[HISS] Si dangling bond (backed by three N) with added OH near the interface of Si3N4 on the polar faces of GaN, depth 1.0 Å in a-Si₃N₄ from interface 2 with the N face (000-1) of GaN (remark: one site in one model; the site was built around H, so may be tight; a lower structure may be missing; not checked against measurements): passivation reaction energy (negative if exothermic) exchanging atoms with O2 molecules and H2 molecules (Fermi level at mid-gap of GaN) = -4.17 eV, passivation reaction energy (negative if exothermic) from H2O, releasing 1/2 H2 (Fermi level at mid-gap of GaN) = -1.41 eV
[hybrid DFT (HSE06)] C dangling bond (backed by three C, a C on a Si site of the top layer) with added OH near the interface of SiO2 on the polar faces of 4H-SiC (model 4), in the 4H-SiC, 1.1 Å away from interface 1 with SiO₂, Si face (0001) (remark: one site in one model; the site was built around H, so may be tight; a lower structure may be missing; not checked against measurements): passivation reaction energy (negative if exothermic) exchanging atoms with O2 molecules and H2 molecules (Fermi level at mid-gap of 4H-SiC) = -3.29 eV, passivation reaction energy (negative if exothermic) from H2O, releasing 1/2 H2 (Fermi level at mid-gap of 4H-SiC) = -0.68 eV